Crystal	Case	Theory	Remark	Result
gaseous Nb(NtBu)(NEt2)	name: (tert-butylimido)(diethylamido)niobium	G0W0@ωB97X-D3(BJ)//ωB97X-D3(BJ)	not checked against measurements; a ground state's spin is unsure	binding energy of occupied level 7 counted down from the HOMO, degenerate levels counted once 11.8 eV; binding energy of occupied level 8 counted down from the HOMO, degenerate levels counted once 11.9 eV; binding energy of occupied level 9 counted down from the HOMO, degenerate levels counted once 12.1 eV; binding energy of occupied level 10 counted down from the HOMO, degenerate levels counted once 12.5 eV; binding energy of occupied level 11 counted down from the HOMO, degenerate levels counted once 12.9 eV; binding energy of occupied level 12 counted down from the HOMO, degenerate levels counted once 13.3 eV
gaseous LuI3	name: lutetium triiodide	G0W0@ωB97X-D3(BJ)//ωB97X-D3(BJ)	not checked against measurements	binding energy of occupied level 7 counted down from the HOMO, degenerate levels counted once 37.4 eV
gaseous SiH3(NsBu2)	name: (di-sec-butylamino)silane (DSBAS)	G0W0@ωB97X-D3(BJ)//ωB97X-D3(BJ)	-	binding energy of occupied level 7 counted down from the HOMO, degenerate levels counted once 12.9 eV; binding energy of occupied level 8 counted down from the HOMO, degenerate levels counted once 13.3 eV; binding energy of occupied level 9 counted down from the HOMO, degenerate levels counted once 13.8 eV; binding energy of occupied level 10 counted down from the HOMO, degenerate levels counted once 14.3 eV; binding energy of occupied level 11 counted down from the HOMO, degenerate levels counted once 14.7 eV; binding energy of occupied level 12 counted down from the HOMO, degenerate levels counted once 15.4 eV
gaseous AsOCl	name: chlorooxoarsenic	G0W0@ωB97X-D3(BJ)//ωB97X-D3(BJ)	not checked against measurements	binding energy of occupied level 7 counted down from the HOMO, degenerate levels counted once 25.5 eV; binding energy of occupied level 8 counted down from the HOMO, degenerate levels counted once 30.1 eV
gaseous Ti(NCO)(OMe)3	name: (isocyanato)trimethoxotitanium	G0W0@ωB97X-D3(BJ)//ωB97X-D3(BJ)	not checked against measurements	binding energy of occupied level 7 counted down from the HOMO, degenerate levels counted once 15.5 eV; binding energy of occupied level 8 counted down from the HOMO, degenerate levels counted once 15.8 eV; binding energy of occupied level 9 counted down from the HOMO, degenerate levels counted once 15.8 eV; binding energy of occupied level 10 counted down from the HOMO, degenerate levels counted once 16.0 eV; binding energy of occupied level 11 counted down from the HOMO, degenerate levels counted once 16.8 eV; binding energy of occupied level 12 counted down from the HOMO, degenerate levels counted once 22.3 eV
gaseous acac	name: the neutral radical of the acetylacetonato ligand	G0W0@ωB97X-D3(BJ)//ωB97X-D3(BJ)	not checked against measurements	binding energy of occupied level 7 counted down from the HOMO, degenerate levels counted once 13.1 eV; binding energy of occupied level 8 counted down from the HOMO, degenerate levels counted once 13.5 eV; binding energy of occupied level 9 counted down from the HOMO, degenerate levels counted once 13.7 eV; binding energy of occupied level 10 counted down from the HOMO, degenerate levels counted once 13.9 eV; binding energy of occupied level 11 counted down from the HOMO, degenerate levels counted once 14.5 eV; binding energy of occupied level 12 counted down from the HOMO, degenerate levels counted once 14.9 eV
gaseous Zr(NMe2)(OH)3	name: (dimethylamido)trihydroxozirconium	G0W0@ωB97X-D3(BJ)//ωB97X-D3(BJ)	not checked against measurements	binding energy of occupied level 7 counted down from the HOMO, degenerate levels counted once 12.1 eV; binding energy of occupied level 8 counted down from the HOMO, degenerate levels counted once 12.9 eV; binding energy of occupied level 9 counted down from the HOMO, degenerate levels counted once 13.7 eV; binding energy of occupied level 10 counted down from the HOMO, degenerate levels counted once 14.9 eV; binding energy of occupied level 11 counted down from the HOMO, degenerate levels counted once 15.2 eV; binding energy of occupied level 12 counted down from the HOMO, degenerate levels counted once 15.5 eV
gaseous BH3(SMe2)	name: (dimethyl sulfide)trihydridoboron	G0W0@ωB97X-D3(BJ)//ωB97X-D3(BJ)	-	binding energy of occupied level 7 counted down from the HOMO, degenerate levels counted once 15.4 eV; binding energy of occupied level 8 counted down from the HOMO, degenerate levels counted once 15.7 eV; binding energy of occupied level 9 counted down from the HOMO, degenerate levels counted once 16.2 eV; binding energy of occupied level 10 counted down from the HOMO, degenerate levels counted once 17.2 eV
gaseous RuO2H2	name: dihydridodioxoruthenium	G0W0@ωB97X-D3(BJ)//ωB97X-D3(BJ)	not checked against measurements	binding energy of occupied level 7 counted down from the HOMO, degenerate levels counted once 15.6 eV; binding energy of occupied level 8 counted down from the HOMO, degenerate levels counted once 16.5 eV; binding energy of occupied level 9 counted down from the HOMO, degenerate levels counted once 28.9 eV; binding energy of occupied level 10 counted down from the HOMO, degenerate levels counted once 30.1 eV
gaseous TaCl2(NMe2)	name: dichloro(dimethylamido)tantalum	G0W0@ωB97X-D3(BJ)//ωB97X-D3(BJ)	not checked against measurements; a ground state's spin is unsure; spin-contaminated	binding energy of occupied level 7 counted down from the HOMO, degenerate levels counted once 13.2 eV; binding energy of occupied level 8 counted down from the HOMO, degenerate levels counted once 13.6 eV; binding energy of occupied level 9 counted down from the HOMO, degenerate levels counted once 14.1 eV; binding energy of occupied level 10 counted down from the HOMO, degenerate levels counted once 14.8 eV; binding energy of occupied level 11 counted down from the HOMO, degenerate levels counted once 16.1 eV; binding energy of occupied level 12 counted down from the HOMO, degenerate levels counted once 16.4 eV
gaseous GeMeI3	name: triiodo(methyl)germane	G0W0@ωB97X-D3(BJ)//ωB97X-D3(BJ)	-	binding energy of occupied level 7 counted down from the HOMO, degenerate levels counted once 15.2 eV; binding energy of occupied level 8 counted down from the HOMO, degenerate levels counted once 16.6 eV
gaseous V(SH)4	name: tetrakis(sulfanyl)vanadium	G0W0@ωB97X-D3(BJ)//ωB97X-D3(BJ)	not checked against measurements	binding energy of occupied level 7 counted down from the HOMO, degenerate levels counted once 11.0 eV; binding energy of occupied level 8 counted down from the HOMO, degenerate levels counted once 11.1 eV; binding energy of occupied level 9 counted down from the HOMO, degenerate levels counted once 11.2 eV; binding energy of occupied level 10 counted down from the HOMO, degenerate levels counted once 11.7 eV; binding energy of occupied level 11 counted down from the HOMO, degenerate levels counted once 14.2 eV; binding energy of occupied level 12 counted down from the HOMO, degenerate levels counted once 14.4 eV
gaseous AsMe2(tBu)	name: (tert-butyl)dimethylarsine	G0W0@ωB97X-D3(BJ)//ωB97X-D3(BJ)	-	binding energy of occupied level 7 counted down from the HOMO, degenerate levels counted once 13.9 eV; binding energy of occupied level 8 counted down from the HOMO, degenerate levels counted once 14.1 eV; binding energy of occupied level 9 counted down from the HOMO, degenerate levels counted once 14.7 eV; binding energy of occupied level 10 counted down from the HOMO, degenerate levels counted once 15.1 eV; binding energy of occupied level 11 counted down from the HOMO, degenerate levels counted once 15.4 eV; binding energy of occupied level 12 counted down from the HOMO, degenerate levels counted once 17.0 eV
gaseous SiBr3I	name: tribromoiodosilane	G0W0@ωB97X-D3(BJ)//ωB97X-D3(BJ)	-	binding energy of occupied level 7 counted down from the HOMO, degenerate levels counted once 17.2 eV
gaseous Ge(SiH3)3	name: tris(silyl)germanium	G0W0@ωB97X-D3(BJ)//ωB97X-D3(BJ)	not checked against measurements	binding energy of occupied level 7 counted down from the HOMO, degenerate levels counted once 15.5 eV; binding energy of occupied level 8 counted down from the HOMO, degenerate levels counted once 17.9 eV; binding energy of occupied level 9 counted down from the HOMO, degenerate levels counted once 18.9 eV
gaseous GeCl2(OH)2	name: dichlorodihydroxygermane	G0W0@ωB97X-D3(BJ)//ωB97X-D3(BJ)	-	binding energy of occupied level 7 counted down from the HOMO, degenerate levels counted once 14.4 eV; binding energy of occupied level 8 counted down from the HOMO, degenerate levels counted once 14.9 eV; binding energy of occupied level 9 counted down from the HOMO, degenerate levels counted once 16.8 eV; binding energy of occupied level 10 counted down from the HOMO, degenerate levels counted once 17.4 eV; binding energy of occupied level 11 counted down from the HOMO, degenerate levels counted once 19.9 eV
gaseous Si(O)MeF	name: fluoro(methyl)oxosilicon	G0W0@ωB97X-D3(BJ)//ωB97X-D3(BJ)	-	binding energy of occupied level 7 counted down from the HOMO, degenerate levels counted once 17.0 eV; binding energy of occupied level 8 counted down from the HOMO, degenerate levels counted once 19.1 eV
gaseous BHI2	name: diiodoborane	G0W0@ωB97X-D3(BJ)//ωB97X-D3(BJ)	not checked against measurements	binding energy of occupied level 7 counted down from the HOMO, degenerate levels counted once 21.4 eV; binding energy of occupied level 8 counted down from the HOMO, degenerate levels counted once 22.3 eV
gaseous MoCl3(PMe3)	name: trichloro(trimethylphosphine)molybdenum	G0W0@ωB97X-D3(BJ)//ωB97X-D3(BJ)	not checked against measurements; a ground state's spin is unsure	binding energy of occupied level 7 counted down from the HOMO, degenerate levels counted once 11.3 eV; binding energy of occupied level 8 counted down from the HOMO, degenerate levels counted once 11.6 eV; binding energy of occupied level 9 counted down from the HOMO, degenerate levels counted once 11.6 eV; binding energy of occupied level 10 counted down from the HOMO, degenerate levels counted once 11.7 eV; binding energy of occupied level 11 counted down from the HOMO, degenerate levels counted once 12.2 eV; binding energy of occupied level 12 counted down from the HOMO, degenerate levels counted once 12.4 eV
gaseous OsI4	name: osmium tetraiodide	G0W0@ωB97X-D3(BJ)//ωB97X-D3(BJ)	not checked against measurements	binding energy of occupied level 7 counted down from the HOMO, degenerate levels counted once 21.2 eV; binding energy of occupied level 8 counted down from the HOMO, degenerate levels counted once 21.7 eV
gaseous ClO3	name: chlorine trioxide	G0W0@ωB97X-D3(BJ)//ωB97X-D3(BJ)	not checked against measurements	binding energy of occupied level 7 counted down from the HOMO, degenerate levels counted once 19.0 eV; binding energy of occupied level 8 counted down from the HOMO, degenerate levels counted once 19.4 eV; binding energy of occupied level 9 counted down from the HOMO, degenerate levels counted once 19.6 eV; binding energy of occupied level 10 counted down from the HOMO, degenerate levels counted once 20.4 eV; binding energy of occupied level 11 counted down from the HOMO, degenerate levels counted once 22.6 eV; binding energy of occupied level 12 counted down from the HOMO, degenerate levels counted once 23.6 eV
gaseous Ir(MeCp)(CO)2	name: dicarbonyl(methylcyclopentadienyl)iridium	G0W0@ωB97X-D3(BJ)//ωB97X-D3(BJ)	not checked against measurements	binding energy of occupied level 7 counted down from the HOMO, degenerate levels counted once 13.1 eV; binding energy of occupied level 8 counted down from the HOMO, degenerate levels counted once 13.4 eV; binding energy of occupied level 9 counted down from the HOMO, degenerate levels counted once 13.4 eV; binding energy of occupied level 10 counted down from the HOMO, degenerate levels counted once 14.0 eV; binding energy of occupied level 11 counted down from the HOMO, degenerate levels counted once 14.6 eV; binding energy of occupied level 12 counted down from the HOMO, degenerate levels counted once 14.8 eV
gaseous Hdmae	name: 2-dimethylaminoethanol	G0W0@ωB97X-D3(BJ)//ωB97X-D3(BJ)	-	binding energy of occupied level 7 counted down from the HOMO, degenerate levels counted once 14.3 eV; binding energy of occupied level 8 counted down from the HOMO, degenerate levels counted once 14.9 eV; binding energy of occupied level 9 counted down from the HOMO, degenerate levels counted once 15.5 eV; binding energy of occupied level 10 counted down from the HOMO, degenerate levels counted once 16.5 eV; binding energy of occupied level 11 counted down from the HOMO, degenerate levels counted once 16.6 eV; binding energy of occupied level 12 counted down from the HOMO, degenerate levels counted once 17.2 eV
gaseous SnCl2(NEtMe)	name: dichloro(ethylmethylamido)tin	G0W0@ωB97X-D3(BJ)//ωB97X-D3(BJ)	not checked against measurements	binding energy of occupied level 7 counted down from the HOMO, degenerate levels counted once 11.4 eV; binding energy of occupied level 8 counted down from the HOMO, degenerate levels counted once 11.9 eV; binding energy of occupied level 9 counted down from the HOMO, degenerate levels counted once 12.1 eV; binding energy of occupied level 10 counted down from the HOMO, degenerate levels counted once 12.4 eV; binding energy of occupied level 11 counted down from the HOMO, degenerate levels counted once 13.5 eV; binding energy of occupied level 12 counted down from the HOMO, degenerate levels counted once 14.0 eV